Computed values

Formula	System	Method	Remark	Absorption energy (S taken from gaseous H2S minus H2, negative if exothermic) [eV]	Energy relative to S on the surface [eV]
atomic sulfur occupying a subsurface interstice of the stepped Ir(211) facet	most stable subsurface site within 2.15 Å of the surface, 1.4 S per nm²	BEEF-vdW on rescaled rev-vdW-DF2 geometries	the same calculation in rev-vdW-DF2 missed its lab check on pure metals; a host atom moved far off its site	1.70	3.99